Calculations on Zr2Ta3Cr in #166 with GGA-PBEsol yield a R(589 nm) of 61.74 %, a refractive index at 589 nm of 4.054, an absorption index k at 589 nm of 4.104, a refractive index at 193 nm of 1.392 and an absorption index k at 193 nm of 2.707.

With GGA-PBEsol, we obtain for Pb4SSe2Te in #69 a R(589 nm) of 61.64 %, a refractive index at 589 nm of 5.972, a refractive index at 193 nm of 1.346 and an absorption index k at 193 nm of 1.382.

Calculations on V5Cr3 in #123 (uniaxial [110] strain of +2%) with mBEEF yield a R(589 nm) of 59.24 %, a refractive index at 589 nm of 3.802, an absorption index k at 589 nm of 3.775, a refractive index at 193 nm of 0.584 and an absorption index k at 193 nm of 2.414.

Calculations on TiWNiAl5 in #3 (uniaxial [010] strain of +1.5%) with GGA-PBEsol yield a R(589 nm) of 46.78 %, a refractive index at 589 nm of 3.416, an absorption index k at 589 nm of 2.485, a refractive index at 193 nm of 1.552 and an absorption index k at 193 nm of 2.881.